Q: What does PBEsol ΔSCF on r2SCAN+rVV10 geometries give for an O atom (in a molecule with no bond to the surface; bonded to C and Si; accepting an H bond from O; one of 2 alike) of intact adsorbed SiMe2(OMe)2 on SiO2(101) (α-cristobalite, single SiOH: 4.9 nm⁻²) (surface concentration Γ = 0.61 nm⁻²) (remark: not checked against measurements)?
A: The core-level O 1s binding-energy shift (relative to O bonded to C and Si in gaseous SiMe2(OMe)2) is 0.44 eV.